{"formula": "BaIn2Se2", "sg": "R-3m", "xc": "r2SCAN+rVV10", "density [g/cm³]": 5.60, "energy above competing phases [meV/atom]": 74, "cohesive energy [eV/atom]": 3.74}